Simulation summary

Co(MeCp)2 adsorbed on α-cristobalite SiO2(101) with 4.9 single silanols per nm², associative (non-dissociative) adsorption at 0.61 nm⁻² by HSE06-D3//r2SCAN+rVV10 (remark: the same calculation in r2SCAN+rVV10 missed its lab check) -> adsorption energy (negative if bound) -0.84 eV
MgCp2 adsorbed on hydroxylated monoclinic HfO2(-111), with 2.3 terminal OH and 2.3 bridging OH per nm², associative (non-dissociative) adsorption at 0.76 nm⁻² by rev-vdW-DF2//r2SCAN+rVV10 (remark: not checked against measurements; partly dissociated, with a bond stretched by over 18%) -> adsorption energy (negative if bound) -1.40 eV
N2/(2×2)-O/Ru(0001) with a quarter monolayer of hcp-site O, associative (non-dissociative) adsorption at 0.99 nm⁻² by vdW-DF2 (remark: not checked against measurements) -> adsorption energy (negative if bound) -0.54 eV
otherwise clean buckled-dimer Si(100)-p(2×2) slab with adsorbed atomic F, areal density of adsorbates: 0.85 nm⁻² by ωB97M-V//r2SCAN+rVV10 (remark: the same calculation in r2SCAN+rVV10 missed its lab check) -> adsorption energy (negative if bound) -5.55 eV, adsorption energy (against half a free F2 molecule) -4.74 eV